Computed values

[r²SCAN] trigonal Hg3ZnS3Se [#156]: E_form = -0.38 eV per atom
[r²SCAN] rhombohedral HgGa4Sb4S [#160]: volume per atom = 28.3 Å^3/atom
[r²SCAN] CsGaAsH [P3m1] (remark: without LO-TO splitting): highest Γ-point phonon frequency = 1664 1/cm
[TPSS] rhombohedral CdPbF6 [#148]: calculated band-gap energy = 1.81 eV